Calculated properties

At the r²SCAN+rVV10 shifted to the HSE06 gap level, C20H40CuN6O6 in P-1 shows a refractive index at 589 nm nearly normal to the ac plane of 1.59, a real part of the refractive index at 589 nm with the electric field 7° off the a axis of 1.65 and a n (λ = 589 nm, E at 29° to c) of 1.66.

According to r²SCAN, Ni3Sb5Te in P2/m has a N(E_F) including spin-orbit coupling of 0.41 per eV per atom.